Calculations on AlB2-type HfB₂ (-1.5% uniaxial strain along [11-20]) with hybrid DFT (HSE06) (remark: without LO-TO splitting) yield a top zone-centre optical mode of 873 cm^-1.

With hybrid DFT (HSE06), we obtain for AgPbSeF (P4/nmm) (-1.5% biaxial strain in the (001) plane, other dimensions held) a calculated lowest direct bandgap of 2.464 eV.

Calculations on K₂MgGeCl₆ (R3̄) with DFT (PBEsol) (remark: without LO-TO splitting) yield a top zone-centre optical mode of 270 cm^-1.

Calculations on Al₄PAsSb₂ (Pmm2) with DFT (r2SCAN) (remark: doubtful) yield an average electron effective mass of 0.35 m_e.

With DFT (r2SCAN), we obtain for YAuP₂ (I4̄m2) an E_f of -0.83 eV per atom.

Calculations on GaBNP (Pmc2₁) (-3.6% uniaxial strain along [100], other dimensions held) with DFT (r2SCAN) yield a ΔE vs. the undeformed cell of 17.22 meV atom⁻¹ and a uniaxial tensile stress (negative in compression) of -13.17 GPa.

Calculations on Ti₂AlC (R3̄m) with AM05 yield a V/N of 13.7 Å³ per atom.

Calculations on Zr₄TiAg (P4/mmm) with PET-OMat-S (machine-learned potential) yield an elastic modulus C44 of 53.61 GPa, an isotropic Poisson ratio (VRH) of 0.338, a longitudinal acoustic velocity (polycrystalline average) of 4.503 km s⁻¹, a v_t (polycrystal) of 2.228 km s⁻¹ and an elastic-constant Debye temperature T_D of 268.9 K.